Simulation summary

Hf6NbBi2 (space group P-62m, hexagonal) by r2SCAN meta-GGA → density of states at the Fermi energy 0.78 per eV per atom
Ca2Pd4GaSi3 (space group P-4m2, tetragonal) by r2SCAN meta-GGA → density of states at the Fermi energy 0.46 per eV per atom
ordered ScIn0.75Al0.25 (space group P4/mmm, tetragonal) by r2SCAN meta-GGA → density of states at the Fermi energy 0.54 per eV per atom
Ca2Co (space group Pnma) by r2SCAN+rVV10 → density of states at the Fermi energy 0.83 per eV per atom
LaZrCu (space group Cmcm, orthorhombic) by r2SCAN meta-GGA → density of states at the Fermi energy 0.87 per eV per atom
Cr3Si4 (space group I4/mmm, tetragonal) by r2SCAN meta-GGA → density of states at the Fermi energy 0.36 per eV per atom
Cu2PtGa (space group P2_1/m, monoclinic) by r2SCAN meta-GGA → density of states at the Fermi energy 0.25 per eV per atom
double perovskite BaLaMn2O6 by r2SCAN+U → density of states at the Fermi energy 0.094 per eV per atom